{"formula": "CdMg3S3Te", "sg": "P3m1", "xc": "DFT (PBEsol)", "electron effective mass m* [m0]": 0.20}